Calculated properties

DFT-r2SCAN run on Te-doped Cu Σ5 (210)[001] symmetric tilt grain boundary (fcc), substituting for Cu 1.7 Å from the boundary plane, one solute atom per 0.86 nm² (remark: this method missed its lab check) finished: E_seg vs. substitutional solute in bulk Cu (E_seg < 0: segregation favored) = -0.68 eV